Simulation summary

RPBE ΔSCF on r2SCAN+rVV10 geometries run on adsorbate-free W (110) facet, Si atom (bonded to H, and to 3 W of the surface) of intact adsorbed Si2H6, surface concentration Γ = 0.88 nm⁻² (remark: its lab check passed, but had no case like this; partly dissociated, with a bond stretched by over 18%; at best metastable, as a reacted form is lower) finished: Si 2p3/2 binding energy (referenced to the Fermi level, calibrated to one measured line) = 99.99 eV
HSE06 ΔSCF on r2SCAN+rVV10 geometries run on OH/H-terminated Si(100)-(2×1) (one of each per dimer, all OH on the same side of the dimer row), surface Si atom (bonded to 3 Si, and to Si of the adsorbate; 1.5 Å below the adsorbate-free surface's top heavy atom) beside reacted SiH2 (turned into H3OSi (with OH from the slab, on Si)), surface concentration Γ = 0.85 nm⁻² (remark: its lab check passed, but had no case like this; the surface is metastable, as it has a lower form; other products may be lower) finished: Si 2p3/2 BE (vs. E_vac of the adsorbate-free surface, one-point calibration to experiment) = 103.68 eV, Si 2p3/2 binding energy shift relative to the substrate peak = 0.00 eV
r2SCAN ΔSCF on r2SCAN+rVV10 geometries run on zinc-blende ZnS(110) with as many H2S as top-layer Zn, one in three dissociated to SH and H, Si atom (in Cl5Si2; bonded to 3 Cl and Si) of the adsorbed product of the step S-H* + Si2Cl6 → S-Si(SiCl3)Cl2* + HCl (SiCl3 = trichlorosilyl), surface concentration Γ = 0.82 nm⁻² (remark: its lab check passed, but had no case like this; the surface is metastable, as it has a lower form; the product may have lower forms) finished: Si 2p3/2 BE (vs. E_vac of the adsorbate-free surface, one-point calibration to experiment) = 107.74 eV
r2SCAN ΔSCF on r2SCAN+rVV10 geometries run on clean (-111) face of HfO2 in the monoclinic phase, Si atom (bonded to O and 3 C) of intact adsorbed SiMe3(OMe), surface concentration Γ = 0.76 nm⁻² (remark: its lab check passed, but had no case like this) finished: Si 2p3/2 BE (vs. E_vac of the adsorbate-free surface, one-point calibration to experiment) = 106.81 eV
HSE06 ΔSCF on r2SCAN+rVV10 geometries run on adsorbate-free hexagonal La2O3(0001), Si atom (bonded to 2 C and 2 N, and to O of the surface) of intact adsorbed SiMe2(NMe2)2, surface concentration Γ = 0.83 nm⁻² (remark: its lab check passed, but had no case like this; a little less sure, as it converged slowly) finished: Si 2p3/2 BE (vs. E_vac of the adsorbate-free surface, one-point calibration to experiment) = 105.08 eV
HSE06 ΔSCF on r2SCAN+rVV10 geometries run on bare, unpassivated (101) surface of the anatase polymorph of TiO2, Si atom (bonded to N and 3 C) of intact adsorbed SiMe3(NMe2), surface concentration Γ = 0.86 nm⁻² (remark: its lab check passed, but had no case like this) finished: Si 2p3/2 BE (vs. E_vac of the adsorbate-free surface, one-point calibration to experiment) = 106.20 eV
r2SCAN ΔSCF on r2SCAN+rVV10 geometries run on amorphous SiO2 with 4.1 OH per nm², Si atom (in C2H7O3Si; bonded to 3 O, and to O of the surface) of the adsorbed product of the step O-Si(OMe)3* + H2O → O-Si(OH)(OMe)2* + MeOH (earlier: Si(OMe)4 binds at O-H and loses OMe as MeOH), coverage 0.69 per nm² (remark: its lab check passed, but had no case like this; one small patch, and a learned potential made the glass; the surface is metastable, as it has a lower form; the product may have lower forms) finished: Si 2p3/2 BE (vs. E_vac of the adsorbate-free surface, one-point calibration to experiment) = 108.19 eV, Si 2p3/2 binding energy shift relative to the substrate peak = -0.67 eV, ΔBE_initial(Si 2p3/2) vs. substrate peak = -0.97 eV, final-state contribution to the Si 2p3/2 core-level shift relative to the substrate peak = 0.30 eV
PBEsol ΔSCF on r2SCAN+rVV10 geometries run on clean CoSi2(111) with the surface stacking sequence Si/Co/Si, surface Si atom (bonded to 3 Co and 3 Si, and to Cl of the adsorbate; level with the adsorbate-free surface's top heavy atom; one of 2 alike) beside intact adsorbed AlMeCl2, surface concentration Γ = 0.91 nm⁻² (remark: its lab check passed, but had no case like this; at best metastable, as a reacted form is lower) finished: Si 2p3/2 binding energy (referenced to the Fermi level, calibrated to one measured line) = 99.74 eV, Si 2p3/2 binding energy shift relative to the substrate peak = 0.16 eV